compound & space group & method & remark & result \\
\hline
Cr2(OH)3Cl3 & Fdd2 & r2SCAN+U & the magnetic order is undecided & site magnetic moment (max.) 2.47 Bohr magnetons; magnetization 0.45 T; FM stabilisation energy against the most favourable competing order 0.0 meV per magnetic atom \\
TaSrSO7 & P1 & r2SCAN meta-GGA & - & site magnetic moment (max.) 0.56 Bohr magnetons; magnetization 0.00 T; FM stabilisation energy against the most favourable competing order -7 meV per magnetic atom \\
VTiNd2O6 & I4/m & r2SCAN meta-GGA & - & crystallographic density Dx 6.77 g cm⁻³; DOS at the Fermi level 0.03 per eV per atom \\
V3LiO4 & P4_122 & r2SCAN+U & - & site magnetic moment (max.) 2.09 Bohr magnetons; magnetization 0.00 T; FM stabilisation energy against the most favourable competing order -220 meV per magnetic atom \\